## Co<sub>3</sub>Be<sub>4</sub>B<sub>2</sub> (P-62m)
r²SCAN results
formation energy per atom: -0.2 eV/atom

## TlCuCd<sub>2</sub>Sb<sub>2</sub>Se<sub>2</sub>S<sub>4</sub> (Pmn2<sub>1</sub>)
HSE06 results
calculated bandgap: 2.6 eV

## Al<sub>2</sub>SnO<sub>5</sub> (Cm)
HSE06 results
calculated direct band gap: 5.08 eV
calculated band gap with SOC: 4.83 eV

## Rb<sub>3</sub>Mo<sub>2</sub>N<sub>5</sub> (R-3c), (11-20) face
r²SCAN results
E<sub>surf</sub>: 0.8 J/m^2

## Ca<sub>2</sub>VO<sub>4</sub>(O<sub>2</sub>) (P2<sub>1</sub>/c), temperature: 300
Boltzmann equation in PET-OMat, on a structure that the potential relaxed and DFT didn't results
average fractional linewidth Γ/ω at room temperature from the phonon BTE with an ML potential: 15.11 %

## Mn<sub>2</sub>GeO<sub>6</sub> (P4<sub>2</sub>/mnm)
HSE06 results
formation energy per atom: -1.6 eV/atom

## Ta<sub>5</sub>Nb<sub>2</sub> (P6/mmm), (20-21) face
r²SCAN results
E<sub>surf</sub>: 2.4 J/m^2

## Ca<sub>4</sub>TlPb<sub>3</sub> (I4/mmm)
r²SCAN results
formation energy per atom: -0.6 eV/atom

## TiPt<sub>5</sub>Hg<sub>2</sub> (P4/mmm)
linear response in r2SCAN results
electron-phonon coupling constant λ (r2SCAN): 0.19

## Mo6IrSi (Pm-3)
PBEsol results
bulk modulus B: 287 GPa

## Na2N (Cmm2)
rev-vdW-DF2 results
atomic volume: 27 Å³/atom

## Bi(IO<sub>3</sub>)(SO<sub>4</sub>) (P2<sub>1</sub>/c)
r²SCAN results
bulk modulus B: 37 GPa

## KZnCrO<sub>4</sub>F (Pna2<sub>1</sub>)
r²SCAN results
atomic volume: 15 Å³/atom

## La4B6O15 (C2/c)
r²SCAN results
bulk modulus B: 158 GPa

## TaWC (P3m1)
r²SCAN results
bulk modulus B: 300 GPa

## Ba<sub>3</sub>SrO<sub>4</sub> (I4/mmm)
HSE06 results
calculated bandgap: 3.5 eV

## orthorhombic Ce3MnC3 (Cmcm)
r²SCAN results
maximum on-site magnetic moment: 1.61 μB
net magnetization: 0.00 T
abs((N_↑ − N_↓)/(N_↑ + N_↓)) at E<sub>F</sub>: 0.00 %
ferromagnetic stabilization energy relative to the lowest competing magnetic order: -13 meV per magnetic atom

## K<sub>2</sub>NaSbSeS<sub>3</sub> (P2<sub>1</sub>)
r2SCAN+rVV10 results
max. k_t²: 6.2 %
highest longitudinal piezoelectric charge constant: 25.7 pC/N
maximum longitudinal piezoelectric stress coefficient: 0.39 C/m2
largest thin-film transverse piezoelectric coefficient e31,f: 0.48 C/m2
maximum longitudinal piezoelectric voltage coefficient: 294.2 mV m/N
largest ratio of the squared effective piezoelectric coefficient e<sub>31</sub>,f to the absolute permittivity: 2.9 GPa

## MgBeS<sub>2</sub> (Pca2<sub>1</sub>)
r²SCAN results
net magnetic moment μ: 0.0 μB per atom

## MgTi<sub>4</sub>N<sub>5</sub> (I4/m)
r2SCAN, for the best-conducting or the mean polarisation results
lowest plasmon energy (best-conducting or mean polarization): 2.26 eV

## Sr<sub>3</sub>Eu<sub>3</sub>Mg<sub>2</sub>Si<sub>4</sub>O<sub>16</sub> (P2/c), temperature: 300
r²SCAN results
four-phonon contribution to the total scattering rate of heat-carrying phonons at room temperature (BTE, r2SCAN): 16.7 %
thermal-conductivity-weighted median phonon mean free path at room temperature from r2SCAN BTE calculations: 2.1 nm

## SiAsTe3 (R-3), temperature: 600, bands: hse06, carriers: holes, doping: 19
perturbation theory (r2SCAN) results
electronic dielectric constant supplied to AMSET: 18.1

## SrSb<sub>2</sub>Te<sub>8</sub>Se<sub>2</sub> (C222<sub>1</sub>)
an independent-particle absorption spectrum (r2SCAN, shifted to HSE06's gap) results
independent-particle birefringence Δn in the long-wavelength limit: 0.594
spread of the absorption onset energy E<sub>onset</sub> between polarisations: 0.04 eV
index of refraction n(λ → ∞) at the independent-particle level: 4.36
electronic contribution to the relative permittivity at the independent-particle level: 19.04
maximum theoretical power conversion efficiency (PCE) of a solar absorber layer 50 nm thick: 24.0 %
calculated absorption onset relative to the band gap: 0.14 eV

## RbNaMgSb (P4/nmm)
r²SCAN results
atomic volume: 41 Å³/atom

## Fe2GeS4 (Pnma), (011) surface
r²SCAN results
E<sub>surf</sub>: 0.5 J/m^2

## Sc<sub>3</sub>SeS<sub>2</sub> (P-3m1)
r²SCAN results
formation energy per atom: -2.0 eV/atom

## BaPb<sub>2</sub>Si<sub>3</sub>O<sub>9</sub> (C2/c)
r²SCAN results
atomic volume: 16 Å³/atom

## MgSb<sub>2</sub>Se<sub>4</sub> (Pnma)
r²SCAN results
net magnetic moment μ: 0.0 μB per atom

## HgS<sub>2</sub> (Pnnm)
r²SCAN results
net magnetic moment μ: 0.0 μB per atom

## BaSr3In6Ga2Ge15 (R3), (10-14) surface
r²SCAN results
remark: perhaps lowered by a distortion
E<sub>surf</sub>: 0.7 J/m^2

## Pd<sub>8</sub>Zn<sub>7</sub> (Immm)
r²SCAN results
atomic volume: 14 Å³/atom

## In<sub>7</sub>Te (Fm-3m)
r²SCAN results
atomic volume: 28 Å³/atom